We ran ωB97M-V//r2SCAN+rVV10 on the reaction O-H* + HfCpCl3 → O-Hf(C5H5)Cl2* + HCl (HfCpCl3 = trichloro(cyclopentadienyl)hafnium) at a full inhibitor layer of bis(dimethylamino)dimethylsilane (bound by SiMe2(NMe2)2 + H* → SiC4H12N* + C2H7N; 2.1 per nm²) on amorphous SiO2 with 4.1×10¹⁴ OH/cm² (1.45 nm² cell) (remark: not checked against measurements; one patch of a glass that a learned potential made; the slab has a lower form) and found that its E_TS − E(separated reactants) is 0.14 eV, its activation energy from the adsorbed state is 1.01 eV, its ΔE‡ shift of the TS level by the inhibitor (inhibited − uninhibited, best site on each) is 0.48 eV, its final-state energy with products adsorbed, relative to reactants at infinite separation is 0.07 eV and its net reaction energy with reactants and products at infinite separation is 0.21 eV.